Computed values

DFT (PBE) gives a 2D form of WMoSe2STe (remark: doubtful) a VBM depth below vacuum of 5.60 eV. DFT (PBEsol) gives Ga2Al2BiAs3 (Fmm2) a heat of formation of -0.23 eV atom⁻¹.